DFT results

formula; space group; theory; remark; maximum zone-center phonon frequency (no LO-TO splitting) [cm⁻¹]
GaAl; No. 166; GGA-PBEsol; "doubtful: the k-mesh, or the interpolation on it, may be too coarse; without LO-TO splitting"; 264